crystal & space group & system & theory & result \\
\hline
Gd2Zn(SO4)2(TeO3)2 & P-1 & - & r2SCAN & elastic constant (C44) 36.8 GPa; elastic constant (C55) 37.4 GPa; elastic constant (C66) 23.7 GPa; elastic constant (C14) 9.1 GPa; elastic constant (C15) -10.1 GPa; elastic constant (C16) 16.8 GPa \\
Sr2HgO2At2 & C2/m & - & r2SCAN shifted to the HSE06 gap + SOC & refractive index at long wavelengths 2.22; electronic permittivity 4.94; refractive index at 589 nm 2.35; birefringence at long wavelengths 0.096; birefringence at 589 nm 0.127; onset of direct absorption at 1 per μm 2.77 eV \\
CaLaMgZn & F$\bar{4}$3m & - & r2SCAN & energy of formation -0.18 eV per atom \\
Sr$_2$MgPd$_4$Ga$_3$ & P$\bar{4}$m2 & - & r2SCAN & states at the Fermi level per eV per atom of its element (Sr 4d) 0.44; states at the Fermi level per eV per atom of its element (Pd 4d) 0.25; states at the Fermi level per eV per atom of its element (Ga 4s) 0.082; states at the Fermi level per eV per atom of its element (Ga 4p) 0.68 \\
C$_{12}$H$_{12}$O$_2$S & P1 & - & r2SCAN+rVV10 & distance to the next valence band 0.02 eV \\
HfV$_2$Pd$_9$ & P4/mmm & - & r2SCAN & nearest neighbours (V–Pd) 2.72 Å; nearest neighbours (Pd–Pd) 2.75 Å; nearest neighbours (Hf–Pd) 2.77 Å \\
SrTcH9 & P63/mmc & - & r2SCAN & energy of formation -0.27 eV per atom \\
ZrSnS$_3$ & P2$_1$/m & - & r2SCAN+rVV10 & mean Bader basin volume (Zr) 12.8 Å³; mean Bader basin volume (Sn) 22.2 Å³; mean Bader basin volume (S) 28.4 Å³ \\
TiTaBi & P4/nmm & - & r2SCAN+rVV10 & mean interband ε2 from 800 to 2500 nm 34 \\
CsRb$_3$Np$_2$S$_6$ & C2/m & - & r2SCAN+rVV10 shifted to the HSE06 gap & refractive index at 589 nm (at 19° from c) 2.13; refractive index at 589 nm (at 10° from b) 2.29; refractive index at 589 nm (at 34° from a) 2.43 \\
LiPuBr$_4$ & P2/m & - & r2SCAN+rVV10 shifted to the HSE06 gap & onset of direct absorption at 1 per μm 3.66 eV; computed onset above band gap 0.29 eV; onset of direct absorption at 10 per μm 5.28 eV; direct absorption at 589 nm 0.00 per μm; efficiency of an ideal solar cell 0.5 μm thick by direct absorption 0.3 % \\
Pu$_3$Pb & Pm$\bar{3}$m & - & r2SCAN & mean Bader basin volume (Pu) 25.9 Å³; mean Bader basin volume (Pb) 33.9 Å³ \\
Cs$_2$ZnCrS$_4$ & Fddd & - & r2SCAN+rVV10 & electron mass (along a) 3.4 m_e; electron mass (along b) 7.1 m_e \\
Ti$_4$Fe$_5$Al & P4/mmm & - & r2SCAN & volume 12.4 Å³ per atom \\
K3ZnNi2F9 & P4/mmm & - & r2SCAN+U & hole mass (in the ab plane) 0.82 m_e \\
NdMn$_4$Al$_8$ & I4/mmm & - & r2SCAN & field gradient Vzz (Mn) -3.14 ×10²¹ V/m²; field gradient's asymmetry (Mn) 0.56; quadrupole coupling size (Mn) 25.0 MHz; highest NQR line (Mn) 7.12 MHz \\
Cu$_2$ZrSb$_2$O$_4$Se$_2$ & I4/mmm & 121Sb Mössbauer spectrum & r2SCAN & isomer shift against InSb (Sb) -7.97 mm/s; quadrupole coupling (Sb) 3.28 mm/s; field gradient Vzz (Sb) -7.49 ×10²¹ V/m²; field gradient's asymmetry (Sb) 0.00 \\
Cs$_3$TlNi$_2$F$_9$ & P$\bar{3}$m1 & - & r2SCAN+U & volume 16.4 Å³ per atom \\
Cr$_2$CoPt$_8$ & C2/m & - & r2SCAN & plasma frequency 2.43 eV; rms Fermi velocity 1.90 ×10⁵ m/s; resistivity times mean free path 17.7 ×10⁻¹⁶ Ω m²; lowest plasma frequency 2.22 eV; highest plasma frequency 2.57 eV; resistivity times mean free path along best axis 15.2 ×10⁻¹⁶ Ω m² \\
LaNi12B6 & Cmc21 & - & r2SCAN & nearest neighbours (Ni–B) 1.99 Å; nearest neighbours (La–B) 3.07 Å \\
Ba$_3$PaPu$_2$O$_9$ & C2/m & - & r2SCAN+U & volume 17.4 Å³ per atom \\
Tm$_3$Cu$_4$Sn$_4$ & Immm & - & r2SCAN & states at the Fermi level 0.19 per eV per atom \\
FeB-type titanium monosilicide & - & - & r2SCAN & interband ε2 (3 eV) 12; interband ε2 (5 eV) 12 \\
Y$_2$Th & R$\bar{3}$m & - & r2SCAN & resistivity times mean free path along worst axis 17.8 ×10⁻¹⁶ Ω m² \\
MnGaCl5 & C2/c & - & r2SCAN+U+rVV10 & electron density of states mass 0.60 m_e; effective density of conduction states at 300 K 1.2e+19 per cm³; distance to the next conduction band of its spin 0.58 eV; hole mass 3.7 m_e; hole density of states mass 4.6 m_e; effective density of valence states at 300 K 2.5e+20 per cm³ \\
K$_6$AuBr$_5$ & C2/m & - & r2SCAN+rVV10 & computed band gap 4.34 eV \\
LaHf$_2$N$_3$ & P$\bar{3}$m1 & - & r2SCAN & mean Bader charge (La) 1.21 e; mean Bader charge (Hf) 2.24 e; mean Bader charge (N) -1.90 e \\
Ba$_3$Sr$_2$In$_2$ & R$\bar{3}$m & - & r2SCAN & net moment 0.03 μB per atom \\
KCeMnTe$_3$ & Cmcm & - & r2SCAN+rVV10 & sizes of spin moments (with spin-orbit coupling, Ce) 1.03 μB; sizes of spin moments (with spin-orbit coupling, Mn) 4.28 μB \\
C$_9$H$_7$BrO$_2$ & P1 & - & r2SCAN + SOC & valence spin splitting 0.00 meV; conduction spin splitting 0.00 meV \\
Sc$_5$Pd$_6$Cu & Immm & - & r2SCAN & states at the Fermi level 0.60 per eV per atom \\
CrGe$_2$Br$_6$ & C2/m & - & r2SCAN+U+rVV10 & energy above hull 46 meV/atom; density 4.40 g/cm³ \\